First-principles data

chlorine-modified germanium (100) (starting surface: clean, p(2×2) asymmetric dimers, amount added: 4.7 atoms/nm²), recoil ejection of Cl from the surface, kick along the outward normal to the Cl atom, which has 1 Cl-Ge bond to the surface and is outermost, 1.28 nm² cell at 0 K by RPBE on r²SCAN geometries (remark: the same calculation in r2SCAN missed its lab check on differences between elements' cohesive energies) → unrelaxed removal energy of neutral Cl (all atoms fixed) 3.28 eV